Calculated properties

AM05 run on thortveitite-type yttrium disilicate finished: formation enthalpy = -3.24 eV per atom
PBE run on Sc2InGaO6 (P-6m2) (remark: doubtful: it includes the strain energy of another functional's geometry) finished: formation enthalpy = -2.52 eV per atom
PBE run on Mo2Ni (Fm-3m) (remark: doubtful: it includes the strain energy of another functional's geometry) finished: formation enthalpy = 0.70 eV per atom
LAK run on RhAl3 (R-3m) (remark: doubtful: it includes the strain energy of another functional's geometry) finished: formation enthalpy = -0.41 eV per atom
PW91 run on AgTaO3 (Cmcm) finished: formation enthalpy = -1.99 eV per atom
SevenNet-0+D3(BJ) (machine-learned potential) run on chalcopyrite magnesium silicon nitride (I-42d) finished: formation enthalpy = -1.32 eV per atom
PBE run on NaBrF6 (R-3) (remark: doubtful: it includes the strain energy of another functional's geometry) finished: formation enthalpy = -1.46 eV per atom
PBE+U run on NaBaMnF6 (Cc) finished: formation enthalpy = -3.34 eV per atom
r²SCAN run on KAs2 (Fd-3m) (remark: doubtful) finished: formation enthalpy = -0.19 eV per atom; vs measured: KAs2 (phase not stated): formation enthalpy -127.2 kJ/mol (298 K)
PET-OMAD-S (machine-learned potential) run on GeSiCSn (R3m) finished: formation enthalpy = 0.34 eV per atom
r²SCAN run on Cr6PSb5 (R32) (remark: doubtful: it includes the strain energy of another functional's geometry) finished: formation enthalpy = -0.08 eV per atom
PET-OMat-S (machine-learned potential) run on ordered Bi2S1.5Te1.5 (R3m) (remark: doubtful: it includes the strain energy of another functional's geometry) finished: formation enthalpy = -0.28 eV per atom
LDA run on Pb3SO6 (Cmcm) finished: formation enthalpy = -1.53 eV per atom; vs measured: Pb3SO6 (P21/m): formation enthalpy -1373.1 kJ/mol (298 K)
revTPSS run on Bi2TiFeO6 (Amm2) (remark: doubtful: it includes the strain energy of another functional's geometry) finished: formation enthalpy = -1.64 eV per atom
r²SCAN run on LuTaO4 (P-4m2) finished: formation enthalpy = -3.45 eV per atom
LDA run on GePbCSn (R3m) finished: formation enthalpy = 0.86 eV per atom
PBEsol run on ScNbSn4 (I422) finished: formation enthalpy = -0.22 eV per atom
PET-MAD-S 1.6 (machine-learned potential) run on InGaAl2P3As (Amm2), Amm2 order with 100% unlike pairs finished: formation enthalpy = -0.56 eV per atom
PBE run on Sb3Al3PAs5 (P3m1) finished: formation enthalpy = -0.06 eV per atom
PBEsol run on Hg2HfSe4 (I-4) finished: formation enthalpy = -0.50 eV per atom
LDA run on In2GeSiO7 (Cm) (remark: doubtful: it includes the strain energy of another functional's geometry) finished: formation enthalpy = -2.22 eV per atom
PET-OMat-S (machine-learned potential) run on Mg2ZrTiS6 (R3) finished: formation enthalpy = -1.37 eV per atom
PBEsol run on PdPtGe2 (P4mm), started as P4mm finished: formation enthalpy = -0.45 eV per atom
rev-vdW-DF2 run on WSeTe (P-6m2) finished: formation enthalpy = -0.27 eV per atom
PBE run on CuGaAl (Fmmm) finished: formation enthalpy = -0.11 eV per atom
PBE+D3(BJ) run on HfPtSe4 (P2/m) finished: formation enthalpy = -0.76 eV per atom
vdW-DF run on rock-salt ScN (Fm-3m) (remark: doubtful: it includes the strain energy of another functional's geometry) finished: formation enthalpy = -2.20 eV per atom; vs measured: formation enthalpy -68 kcal/mol (298 K)
LDA run on NbPt2S2Te4 (P3m1) (remark: doubtful: it includes the strain energy of another functional's geometry) finished: formation enthalpy = -0.48 eV per atom
MACE-MPA-0 (machine-learned potential) run on Y2HfSiO7 (Cm) finished: formation enthalpy = -3.50 eV per atom
rev-vdW-DF2 run on ordered Ta0.5Nb0.5P (Cm) (remark: doubtful: it includes the strain energy of another functional's geometry) finished: formation enthalpy = -1.00 eV per atom
PBE+U run on Y2Cr2Al2O9 (Pbam) finished: formation enthalpy = -3.20 eV per atom
LDA run on WIrO4 (Cmmm) finished: formation enthalpy = -1.73 eV per atom